DFT results

Compound, Case, Theory, Atomic-sphere-projected spin magnetic moment of the titanium at 7.14 fs into the trajectory [μ_B], Atomic-sphere-projected spin magnetic moment of the titanium at 14.86 fs into the trajectory [μ_B], Atomic-sphere-projected spin magnetic moment of the titanium at 22.29 fs into the trajectory [μ_B], Atomic-sphere-projected spin magnetic moment of the titanium at 33.24 fs into the trajectory [μ_B], Atomic-sphere-projected spin magnetic moment of the titanium at 46.69 fs into the trajectory [μ_B], Atomic-sphere-projected spin magnetic moment of the titanium at 59.98 fs into the trajectory [μ_B]
"initially bare TiN(100), then modified (N replaced by 2 O: 5.6 per nm²)", "recoil ejection of Ti from the surface, kick along the outward normal to the Ti atom, which has 1 Ti-N and 4 Ti-O bonds to the surface and is outermost, 0.71 nm² cell at 0 K, one trajectory after a recoil of 14.67 eV", r²SCAN molecular dynamics, 0.62, 1.17, 1.67, 1.99, 2.13, 2.19